compound  symmetry  system  functional  remark  result
interstitial O in amorphous InGaZnO4  -  -  r²SCAN  a learned potential made the glass; not checked against measurements; it may sooner change its charge at some sites; a lower hop is often missed  standard deviation over sites of the lowest single-hop barrier (charge -2, the spare oxide ion moves on) 0.28 eV
GaSb  F-43m  recoiling Sb atom, bonded to 4 Ga, 144-atom cell at 0 K, kicked about 3° off [-1-1-1], 3° from pointing at a bonded neighbour, on a line that passes 0.1 Å from the Ga atom 2.6 Å ahead  r2SCAN molecular dynamics  not checked against measurements; from the kinematics of one head-on collision with a free atom  threshold H ion energy for any lasting displacement damage 243 eV; threshold He ion energy for any lasting displacement damage 64.3 eV; threshold B ion energy for any lasting displacement damage 26.5 eV; threshold F ion energy for any lasting displacement damage 17.0 eV; threshold Ar ion energy for any lasting displacement damage 10.7 eV; threshold As ion energy for any lasting displacement damage 8.41 eV
stepped Au(100) surface with a single Ir adatom at a close-packed step  -  -  GGA-PBEsol  the same calculation in r2SCAN+rVV10 missed its lab check on barriers; the adatom is metastable, as it's lower once it enters or rearranges the surface; it may sink or react before it hops; functionals disagree on its spin  upper-terrace diffusion barrier (hopping) 1.587 eV; ledge diffusion barrier, hopping at the foot of the step 0.877 eV; step-descent barrier by hopping, from the upper step edge 1.955 eV; saddle-point energy for hopping down the step relative to the terrace-diffusion saddle point 0.282 eV; interlayer diffusion barrier by the exchange (push-out) mechanism, from the upper step edge 0.205 eV; step-edge (Ehrlich–Schwoebel) barrier for interlayer exchange, descent saddle minus terrace saddle -1.468 eV
magnesium zinc selenide (MgZnSe2)  P-4m2, No. 115  substitutional Mo impurity at the Zn site, atomically ordered alloy  DD-RSH-CAM  -  emission FWHM at room temperature for hole capture in charge state 0 0.38 eV
CCCHCHCC on Si/Ti-terminated Ti5Si3(0001)  -  -  optB88-vdW//rev-vdW-DF2  the same calculation in rev-vdW-DF2 missed its lab check; the program warned about an electronic state  reaction energy of formation from gaseous CH4 and gaseous H2 6.58 eV
α-cristobalite SiO2(101) with a single-silanol surface concentration of 4.9 × 10¹⁴ cm⁻²  -  reaction O-H* + BCl3 + H2O → O-BCl2* + HCl + H2O (first ligand exchange), lateral cell size 1.63 nm²  r2SCAN+rVV10  -  B–O interatomic distance for the new bond in the product structure 1.33 Å
MoF5(ads) on Mo3Si(110) with Si termination and a precoverage of 17.7 Si/nm²  -  lateral cell area: 1.35 nm²  RPBE//rev-vdW-DF2  the same calculation in rev-vdW-DF2 missed its lab check on clean surfaces; the surface itself rearranges; the search may have missed a lower arrangement of the layer  E_ads (negative if bound) -0.68 eV
germanium-I  -  As at a substitutional site complexed with a H interstitial defect, C_3v configuration in the 0 charge state, lattice constants fixed at measured values  GGA-PBEsol  the cell may be too small  d(H–Ge) at the defect (64-atom host supercell, 1 k-point) 1.633 Å
wz-ZnO with a cation-site Cd concentration of 25%  -  (0001) epitaxial film, biaxial strain of -3%, alloy modelled by one Zn36Cd12O48 SQS, spatially uniform P reversal passing through hexagonal BN-like layers  r²SCAN  the same calculation in r2SCAN+rVV10 missed its lab check; real films switch at far lower fields  intrinsic coercive field from max. dE/dP along the path, forward switching 43.1 MV/cm; Ec,int from the path's maximum slope, backward direction 42.3 MV/cm
ruthenium (Ru)  P63/mmc, No. 194  interstitial H paired with Cu substituting for Ru, 96-site cell, d_pair = 1.89 Å, 4 host neighbors in common, CN(H–Ru) = 5  RPBE on rescaled r2SCAN geometries  not checked against measurements  binding energy Eb (positive values indicate an attractive interaction) 0.050 eV
Sb2Te3  -  recoiling Te atom, tetradymite structure, bonded to 6 Sb, 140-atom cell at 0 K, at r2SCAN+rVV10's lattice, kicked along [0.66 -1 0.34 -0.02], 48° from pointing at a bonded neighbour, on a line that passes 0.9 Å from the Te atom 4.2 Å ahead, one trajectory after a recoil of 15.7 eV  r2SCAN molecular dynamics  -  distance of the primary knock-on atom (PKA) from its initial position at 7.51 fs 0.36 Å; distance of the primary knock-on atom (PKA) from its initial position at 12.18 fs 0.59 Å; distance of the primary knock-on atom (PKA) from its initial position at 16.94 fs 0.81 Å; distance of the primary knock-on atom (PKA) from its initial position at 24.33 fs 1.15 Å; distance of the primary knock-on atom (PKA) from its initial position at 35.02 fs 1.59 Å; distance of the primary knock-on atom (PKA) from its initial position at 54.33 fs 2.25 Å
m-zirconia  -  substitutional Mg impurity at the Zr site complexed with a substitutional Nb impurity at the Zr site, charge -2, spin 1/2, about C1 symmetry, nucleus: Nb with 7 O at 1.99 to 2.28 Å, part of the defect and with the most spin  PBEsol on HSE06 geometries  transition-metal guests' couplings missed their lab check; the orbital term is left out, and may be large  dipolar ⁹³Nb hyperfine coupling T (A∥ = A_iso + 2T) 84.5 MHz
a free-standing (010) film of 6 cation layers cut from polar orthorhombic (Pca21) Hf0.5Zr0.5O2  -  polar axis c, Hf and Zr in alternate planes, 2×1 cell, bare, doped with 2 N for O and 1 O vacancy per 53 Å² cell, dopants in the middle layers  r2SCAN+rVV10  not checked against measurements; the doped film is only metastable; the k-mesh can miss a band edge  ionisation energy I (mean of top and bottom faces) 8.00 eV; E_vac − E_CBM averaged over both faces 4.33 eV; theoretical band-gap energy (counting any surface states) 3.68 eV
amorphous indium-gallium oxide (2:1 In:Ga)  -  O atom (bonded to 2 In and 1 Ga at 1.77 to 2.11 Å), sample 4, generated by quenching, no defect introduced  HSE06 on r2SCAN geometries  such values missed their lab check; a learned potential made the glass; the sign means little, as η is near 1  ¹⁷O QCC (C_Q) 5.26 MHz
O-vacancy defect near the Al-doped HfO2/SiO2/Si(001) interfaces  -  0.5 Å into the amorphous SiO2 from interface 2, the first interface of SiO2 with HfO2  HSE  one site in one model; a metastable level; includes a wider rearrangement of the stack; this method missed its lab check  Fermi energy relative to the Si VBM at which charge states +2 and +1 are equally stable 0.74 eV
InP (F-43m) with Pb on 6.25% of the In sites (1.2×10²¹ cm⁻³)  -  periodic array of neutral dopants, at the undoped r2SCAN+rVV10 lattice, no spin-orbit coupling  LAK on r2SCAN geometries  not checked against measurements; its carriers are neither clearly free nor bound  theoretical ⟨E⟩ − Ev of the majority-spin impurity band in the bandgap 1.12 eV; theoretical low-energy edge of the spin-majority impurity band (IB) in the forbidden gap, measured from the VB top 0.81 eV; theoretical top of the majority-spin in-gap impurity band relative to the VBM 1.20 eV; proportion of majority-spin in-gap impurity band states occupied by electrons 100 %; projection of the spin-up (majority) in-gap impurity band onto the Pb atom 27 %; combined contribution of the sites adjacent to the Pb dopant to the spin-majority defect band in the gap 50 %
amorphous Ga-Zn oxide (Ga:Zn = 5:1)  -  O atom (bonded to 3 Ga and 1 Zn; 3.76 Å from the defect) at an O vacancy (charge +2; the missing O was bonded to 2 Ga and 1 Zn; nearest metals Ga at 1.8 Å, Zn at 2.4 Å, Ga at 2.5 Å, Ga at 3.2 Å and Ga at 3.5 Å)  r²SCAN  such values missed their lab check; a learned potential made the glass; the sign means little, as η is near 1  ¹⁷O QCC (C_Q) 1.94 MHz; asymmetry parameter η of the electric field gradient tensor 0.98
reaction NiCp(NO)* → Ni(Cp)* + NO* on Ni-terminated δ-Ni2Si(100) (axes b < a < c) precovered with 2.9 N(CH3)2 per nm²  -  lateral cell area: 1.05 nm²  rev-vdW-DF2  this method missed its lab check on clean surfaces' barriers; the layer rearranges into a higher form than its reference, and a lower one may exist; an adsorbate's ring lies on the surface, and has nearly left its metal; the barrier may be too high, as the path starts above the reactants' lowest state  energy barrier for the surface reaction from the adsorbed initial state 0.66 eV
Al2SiO5 layer on the (0001) surface of GaN  -  N atom (bonded to 3 Ga at 1.94 to 1.95 Å and 1 Ge at 2.02 Å; bonded to the added Ge; 1.6 Å into the GaN from the interface at the Ga face (0001) of GaN) at a Ga dangling bond (backed by three N) with Ge in place of the Ga (charge 0; 0.6 Å into the GaN from the interface at the Ga face (0001) of GaN) in a stack  HSE06 ΔSCF  atoms' shifts narrowly missed their lab check; one small model of the interface  shift in the nitrogen 1s core-electron binding energy from its mean inside the pristine GaN -0.10 eV
the reaction SiH2N(CH3)2* → SiHN(CH3)2* + H* on Si-terminated HfSi(210) (axes b < c < a)  -  -  r2SCAN+rVV10//rev-vdW-DF2  the same calculation in rev-vdW-DF2 missed its lab check  energy barrier for the surface reaction from the adsorbed initial state 0.35 eV
α-quartz GeO2  P3121  vanadium (V, which isn't a vacancy) on Ge's site  HSE  less sure for a partly filled d or f shell; the host's gap may be too narrow; this method missed its lab check  (+/0) defect level above the top of the valence band 3.30 eV; (+/0) defect level below the bottom of the conduction band 2.29 eV; (0/-) defect level above the top of the valence band 4.86 eV; (0/-) defect level below the bottom of the conduction band 0.72 eV
4H-silicon carbide  -  substitutional S impurity at the C site complexed with a substitutional vanadium impurity at the Si site, 4H polytype, charge +2, spin 1/2, on the quasi-cubic site of C and the quasi-cubic site of Si, about Cs symmetry, nucleus: Si with 4 C at 1.87 to 1.90 Å, 3.19 Å from the atom with the most spin, mean of 2 alike  r2SCAN on HSE06 geometries  -  spin-up minus spin-down electron count in the atom's Voronoi cell 0.003 electrons
alpha-Al2O3  R-3c  Hf on Al's site next to Mg on Al's site, charge +1, spin 1/2, about C1 symmetry, nucleus: Al with 6 O at 1.85 to 1.95 Å, 3.28 Å from the atom with the most spin  r2SCAN on HSE06 geometries  the isotropic part lacks core polarization  isotropic ²⁷Al HFCC -9.36 MHz; ²⁷Al anisotropic hyperfine constant b (A∥ = a + 2b) 0.63 MHz
WSi2  I4/mmm  V migration by the vacancy mechanism, on W's site, paired with a vacancy of W  RPBE on r2SCAN geometries  not checked against measurements; an upper bound; activation energies built on it missed their lab check  migration barrier within the (001) plane 6.43 eV; upper-bound activation energy for migration in three dimensions 8.65 eV; peak energy of the highest impurity–vacancy exchange step, measured from the most strongly bound impurity–vacancy pair 5.69 eV
amorphous In-Zn oxide (In:Zn = 1:3)  -  O atom (bonded to 4 Zn; 3.46 Å from the defect) at an O vacancy holding one H (charge +1; as H on metal; the missing O was bonded to 4 Zn; nearest metals Zn at 1.9 Å, Zn at 2.0 Å, Zn at 2.1 Å, Zn at 2.7 Å and Zn at 3.4 Å)  r²SCAN  such values missed their lab check; a learned potential made the glass  ¹⁷O QCC (C_Q) -1.85 MHz; asymmetry parameter η of the electric field gradient tensor 0.72
the reaction CH3CH2OH* → CH3CHOH* + H* on Rh(111) precovered with 1.9 (EtCp) per nm²  -  1.57 nm² cell  optB88-vdW//rev-vdW-DF2  the same calculation in rev-vdW-DF2 missed its lab check on clean surfaces' barriers  energy barrier for the surface reaction from the adsorbed initial state 0.76 eV; activation barrier for the back reaction starting from separately adsorbed products 0.74 eV
gaseous Ir(NH3)  -  name: ammineiridium  binary-encounter-Bethe (BEB) theory on G0W0 levels//ωB97X-D3(BJ)  not checked against measurements  Maxwell-averaged electron ionisation rate coefficient ⟨σv⟩ at Te = 2 eV 3.1e-15 m³/s; Maxwell-averaged electron ionisation rate coefficient ⟨σv⟩ at Te = 3 eV 1.3e-14 m³/s; Maxwell-averaged electron ionisation rate coefficient ⟨σv⟩ at Te = 5 eV 4.8e-14 m³/s; Maxwell-averaged electron ionisation rate coefficient ⟨σv⟩ at Te = 10 eV 1.6e-13 m³/s
amorphous indium-gallium oxide (1:5 In:Ga)  -  O atom (bonded to 3 Ga; 3.12 Å from the defect) at an O vacancy holding one H (charge -1; as H on metal; the missing O was bonded to 1 In and 2 Ga; nearest metals Ga at 1.3 Å, Ga at 2.0 Å, In at 2.2 Å, Ga at 3.5 Å and Ga at 3.6 Å)  LAK on r2SCAN geometries  such values missed their lab check; a learned potential made the glass; metals trap two of the electrons, and in HSE06 such forms are almost never as stable as charge +1  ¹⁷O QCC (C_Q) 4.36 MHz
atomic F adsorbed on Si-terminated IrSi(011) (axes b < a < c) precovered with 15.3 Si per nm²  -  1.57 nm² cell  optB88-vdW//rev-vdW-DF2  the same calculation in rev-vdW-DF2 missed its lab check on clean surfaces; the surface itself rearranges; the layer is metastable  E_ads (negative if bound) -5.83 eV; adsorption energy penalty vs. the clean surface (positive = weaker binding) -0.35 eV
amorphous oxide with a metal composition of In:Ga:Zn = 1:1:4  -  Ga atom (neighbours O at 1.83, 1.85 and 1.87 Å; H at 1.63 Å; nearest metal Zn at 2.97 Å; 1.63 Å from the defect) at an O vacancy holding two H (charge 0; as two H on metals; the missing O was bonded to 1 In, 1 Ga and 2 Zn; nearest metals Ga at 1.8 Å, Zn at 2.1 Å, In at 2.4 Å, Zn at 2.6 Å and Ga at 3.3 Å)  LAK on r2SCAN geometries  such values missed their lab check; a learned potential made the glass; the sign means little, as η is near 1  ⁷¹Ga quadrupolar coupling constant C_Q -6.1 MHz; asymmetry parameter η of the electric field gradient tensor 0.90
the aqueous cleavage of the Si-O bond of Si(OH)3-OB(OH)3⁻ (a cluster model of borosilicate glass) by H2F3⁻  -  3 further explicit waters, etchant at 1 mol/L, associative path  r2SCAN-D4/SMD//B3LYP-D4  this method missed its lab check; continuum solvation is poor at so high a charge  ΔG(separated reactants → product complex) at 25 °C -28.3 kJ/mol
Ru2Al3  I4/mmm  He trapped at a vacancy of Al, the lowest of the inequivalent Al sites  r2SCAN+rVV10 on rescaled r2SCAN geometries  not checked against measurements  log10 of the vacancy concentration per host atom required to trap 50% of the He at 100 °C -36.4; log10 of the vacancy concentration per host atom required to trap 50% of the He at 400 °C -20.4; log10 of the vacancy concentration per host atom required to trap 50% of the He at 800 °C -13.0